Simulation summary

formula & space group & system & method & result \\
\hline
CaPtPdGa5 & Imm2 & (100) surface, 9.8 Å film & r²SCAN & average nearest-neighbour interatomic distance 2.567 Å; separation of the film's two opposite outermost atomic planes 9.163 Å; separation of the closest pair of atoms 2.417 Å \\
Fe3CoPt4 (110) & P4/mmm & t_film = 7.6 Å & r²SCAN & average nearest-neighbour interatomic distance 2.626 Å; separation of the film's two opposite outermost atomic planes 5.763 Å; separation of the closest pair of atoms 2.600 Å \\
Fe8N & I4/mmm & (101) surface, 8.3 Å film & GGA-PBEsol & average nearest-neighbour interatomic distance 1.992 Å; separation of the film's two opposite outermost atomic planes 6.715 Å; separation of the closest pair of atoms 1.801 Å \\
D022 MoNi3 (100) & - & t_film = 7.1 Å & r²SCAN & average nearest-neighbour interatomic distance 2.438 Å; separation of the film's two opposite outermost atomic planes 5.334 Å; separation of the closest pair of atoms 2.400 Å \\
Mo3Pd2N & P4132 & (001) surface, 5.1 Å film & r²SCAN & average nearest-neighbour interatomic distance 2.204 Å; separation of the film's two opposite outermost atomic planes 4.195 Å; separation of the closest pair of atoms 1.917 Å \\
SrAu2Cu & R-3m & (10-10) surface, 10.2 Å film & r²SCAN & average nearest-neighbour interatomic distance 2.734 Å; separation of the film's two opposite outermost atomic planes 8.707 Å; separation of the closest pair of atoms 2.557 Å \\
TiW2AgAl5 (010) & Fmm2 & t_film = 13.5 Å & GGA-PBEsol & average nearest-neighbour interatomic distance 2.617 Å; separation of the film's two opposite outermost atomic planes 11.58 Å; separation of the closest pair of atoms 2.537 Å \\
Mg2Pb2SnS5 (11-20) & R-3m & t_film = 7.9 Å & GGA-PBEsol & average nearest-neighbour interatomic distance 2.544 Å; separation of the film's two opposite outermost atomic planes 7.443 Å; separation of the closest pair of atoms 2.420 Å \\
Pt2AgZn2 (101) & P4/mbm & t_film = 10.5 Å & r²SCAN & average nearest-neighbour interatomic distance 2.571 Å; separation of the film's two opposite outermost atomic planes 9.748 Å; separation of the closest pair of atoms 2.468 Å \\
KAuCl2 (11-20) & P6_3/mmc & t_film = 7.4 Å & r²SCAN & average nearest-neighbour interatomic distance 2.471 Å; separation of the film's two opposite outermost atomic planes 4.785 Å; separation of the closest pair of atoms 2.268 Å \\
Ni2Si (111) & Fm-3m & t_film = 15.2 Å & r²SCAN & average nearest-neighbour interatomic distance 2.259 Å; separation of the film's two opposite outermost atomic planes 13.22 Å; separation of the closest pair of atoms 2.213 Å \\
LaRhGa & P63/mmc & (11-20) surface, 8.7 Å film & r²SCAN & average nearest-neighbour interatomic distance 2.632 Å; separation of the film's two opposite outermost atomic planes 7.147 Å; separation of the closest pair of atoms 2.419 Å \\
V2Pd5 & C2/c & (100) surface, 12.1 Å film & r²SCAN & average nearest-neighbour interatomic distance 2.639 Å; separation of the film's two opposite outermost atomic planes 11.18 Å; separation of the closest pair of atoms 2.606 Å \\
BiSbSTe2 & Cm & sheet, 1 layer & rev-vdW-DF2 & average nearest-neighbour interatomic distance 2.895 Å; height difference Δz between the highest and lowest atoms 7.295 Å; length of lattice vector a 4.208 Å; b-axis lattice constant 7.295 Å \\
TiNb3CN3 (11-20) & R3m & t_film = 4.6 Å & GGA-PBEsol & average nearest-neighbour interatomic distance 2.084 Å; separation of the film's two opposite outermost atomic planes 3.206 Å; separation of the closest pair of atoms 1.980 Å \\
Sr2ZnGeN (010) & P2_1/m & t_film = 5.6 Å & r²SCAN & average nearest-neighbour interatomic distance 2.201 Å; separation of the film's two opposite outermost atomic planes 3.750 Å; separation of the closest pair of atoms 1.818 Å \\
CeSF & P4/nmm & (100) surface, 13.6 Å film & GGA-PBEsol & average nearest-neighbour interatomic distance 2.568 Å; separation of the film's two opposite outermost atomic planes 13.65 Å; separation of the closest pair of atoms 2.294 Å \\
CaMg5Pt6 (010) & Cmmm & t_film = 6.4 Å & r²SCAN & average nearest-neighbour interatomic distance 2.708 Å; separation of the film's two opposite outermost atomic planes 4.682 Å; separation of the closest pair of atoms 2.633 Å \\
SrCaCu2P2 (11-20) & P-3m1 & t_film = 8.0 Å & r²SCAN & average nearest-neighbour interatomic distance 2.472 Å; separation of the film's two opposite outermost atomic planes 6.282 Å; separation of the closest pair of atoms 2.217 Å \\
CaAg3In & I4mm & (100) surface, 8.2 Å film & r²SCAN & average nearest-neighbour interatomic distance 2.826 Å; separation of the film's two opposite outermost atomic planes 6.860 Å; separation of the closest pair of atoms 2.739 Å \\
Ru2AuAl3 & - & (110)-oriented slab, roughly 11 angstroms thick, using the ordered phase's crystallographic axes, outermost aluminum atoms replaced by magnesium & GGA-PBEsol & average nearest-neighbour interatomic distance 2.571 Å; height difference Δz between the highest and lowest atoms 9.676 Å; distance from a substituted site to the nearest host atom in the film 2.607 Å \\
CaCuBi (10-10) & P6_3mc & t_film = 15.9 Å & GGA-PBEsol & average nearest-neighbour interatomic distance 2.762 Å; separation of the film's two opposite outermost atomic planes 14.78 Å; separation of the closest pair of atoms 2.575 Å \\
ZnIn2SnSb4 (100) & I-42m & t_film = 12.8 Å & r²SCAN & average nearest-neighbour interatomic distance 2.744 Å; separation of the film's two opposite outermost atomic planes 13.11 Å; separation of the closest pair of atoms 2.666 Å \\
LaYO3 (10-11) & P6/mmm & t_film = 8.1 Å & HSE & average nearest-neighbour interatomic distance 2.232 Å; separation of the film's two opposite outermost atomic planes 6.680 Å; separation of the closest pair of atoms 2.155 Å \\
Ir5Rh & Amm2 & (110) surface, 5.8 Å film & GGA-PBEsol & average nearest-neighbour interatomic distance 2.569 Å; separation of the film's two opposite outermost atomic planes 4.355 Å; separation of the closest pair of atoms 2.543 Å \\
Sc3PdO (110) & Cmcm & t_film = 6.4 Å & r²SCAN & average nearest-neighbour interatomic distance 2.272 Å; separation of the film's two opposite outermost atomic planes 5.277 Å; separation of the closest pair of atoms 2.163 Å \\
Cu2CrS4 & I-42m & ultrathin sheet, N = 2 layers & r²SCAN+rVV10 & average nearest-neighbour interatomic distance 2.160 Å; height difference Δz between the highest and lowest atoms 7.555 Å; mean interlayer d-spacing 4.997 Å \\
Fe6PdNi5 & Cmmm & (010) surface, 5.3 Å film & GGA-PBEsol & average nearest-neighbour interatomic distance 2.453 Å; separation of the film's two opposite outermost atomic planes 3.546 Å; separation of the closest pair of atoms 2.414 Å \\
EuGa (001) & C2/m & t_film = 5.2 Å & GGA-PBEsol & average nearest-neighbour interatomic distance 2.865 Å; separation of the film's two opposite outermost atomic planes 3.468 Å; separation of the closest pair of atoms 2.564 Å \\
Ba3MgGe2 & Ibam & (010) surface, 23.0 Å film & HSE & average nearest-neighbour interatomic distance 3.098 Å; separation of the film's two opposite outermost atomic planes 20.68 Å; separation of the closest pair of atoms 2.904 Å \\
TiTaMn (110) & I4mm & t_film = 10.7 Å & r²SCAN & average nearest-neighbour interatomic distance 2.510 Å; separation of the film's two opposite outermost atomic planes 8.493 Å; separation of the closest pair of atoms 2.477 Å \\
Rh & Fm-3m & (001) surface, 13.2 Å film & r²SCAN & average nearest-neighbour interatomic distance 2.658 Å; separation of the film's two opposite outermost atomic planes 11.26 Å; separation of the closest pair of atoms 2.635 Å \\